Within HSE06 + SOC, Ag₂Bi₂O₂SeS (P4mm) is found to have a undoped conductivity over relaxation time (a, 600 K) of 0.00085 ×10¹⁸ per Ω m s, a undoped conductivity over relaxation time (a, 900 K) of 0.035 ×10¹⁸ per Ω m s, a undoped conductivity over relaxation time (c, 600 K) of 0.00038 ×10¹⁸ per Ω m s and a undoped conductivity over relaxation time (c, 900 K) of 0.012 ×10¹⁸ per Ω m s.
SrZn₂N₂ (P3̄m1) was studied in HSE06 + SOC, where its undoped conductivity over relaxation time (900 K) equals 0.00021 ×10¹⁸ per Ω m s.
SnS2 (R-3m) was studied in r²SCAN + SOC, where its undoped conductivity over relaxation time (a, 900 K) equals 0.0017 ×10¹⁸ per Ω m s and its undoped conductivity over relaxation time (c, 900 K) equals 0.00073 ×10¹⁸ per Ω m s.
Within r²SCAN + SOC, Tl₂ZrS₃ (P2₁/m) (remark: The undoped crystal's own electrons and holes change the coefficient by 10 μV/K or more up to 10¹⁸ per cm³ at 900 K, and the second set's often at heavier doping and lower temperature too. Those values hang on the gap, and on giving electrons and holes the same relaxation time. r2SCAN usually makes a gap too narrow. HSE06 gives these bands a gap of 1.31 eV) is found to have a undoped conductivity over relaxation time (best conducting, 600 K) of 0.00075 ×10¹⁸ per Ω m s, a undoped conductivity over relaxation time (best conducting, 900 K) of 0.032 ×10¹⁸ per Ω m s, a undoped conductivity over relaxation time (second, 600 K) of 0.00044 ×10¹⁸ per Ω m s, a undoped conductivity over relaxation time (second, 900 K) of 0.022 ×10¹⁸ per Ω m s, a undoped conductivity over relaxation time (third, 600 K) of 0.00014 ×10¹⁸ per Ω m s and a undoped conductivity over relaxation time (third, 900 K) of 0.0070 ×10¹⁸ per Ω m s.
Ag2SnTe2Se (Cmc21) was studied in HSE06 + SOC, where its undoped conductivity over relaxation time (300 K) equals 0.00078 ×10¹⁸ per Ω m s, its undoped conductivity over relaxation time (600 K) equals 0.089 ×10¹⁸ per Ω m s and its undoped conductivity over relaxation time (900 K) equals 0.49 ×10¹⁸ per Ω m s.
CaCuP (P6₃/mmc) was studied in HSE06 + SOC, where its undoped conductivity over relaxation time (a, 300 K) equals 0.0019 ×10¹⁸ per Ω m s, its undoped conductivity over relaxation time (a, 600 K) equals 0.28 ×10¹⁸ per Ω m s, its undoped conductivity over relaxation time (a, 900 K) equals 1.9 ×10¹⁸ per Ω m s, its undoped conductivity over relaxation time (c, 300 K) equals 0.00069 ×10¹⁸ per Ω m s, its undoped conductivity over relaxation time (c, 600 K) equals 0.10 ×10¹⁸ per Ω m s and its undoped conductivity over relaxation time (c, 900 K) equals 0.67 ×10¹⁸ per Ω m s.
Within HSE06 + SOC, BiCuSnS4 (Imma) is found to have a undoped conductivity over relaxation time (300 K) of 0.0086 ×10¹⁸ per Ω m s, a undoped conductivity over relaxation time (600 K) of 0.39 ×10¹⁸ per Ω m s and a undoped conductivity over relaxation time (900 K) of 1.7 ×10¹⁸ per Ω m s.
Within r²SCAN + SOC, α-LaS2 (P21/c) (remark: The undoped crystal's own electrons and holes change the coefficient by 10 μV/K or more up to 10¹⁸ per cm³ at 900 K, and the second set's often at heavier doping and lower temperature too. Those values hang on the gap, and on giving electrons and holes the same relaxation time. r2SCAN usually makes a gap too narrow. HSE06 gives these bands a gap of 1.33 eV) is found to have a undoped conductivity over relaxation time (best conducting, 600 K) of 0.0012 ×10¹⁸ per Ω m s, a undoped conductivity over relaxation time (best conducting, 900 K) of 0.043 ×10¹⁸ per Ω m s, a undoped conductivity over relaxation time (second, 600 K) of 0.00093 ×10¹⁸ per Ω m s, a undoped conductivity over relaxation time (second, 900 K) of 0.034 ×10¹⁸ per Ω m s, a undoped conductivity over relaxation time (third, 600 K) of 0.00035 ×10¹⁸ per Ω m s and a undoped conductivity over relaxation time (third, 900 K) of 0.012 ×10¹⁸ per Ω m s.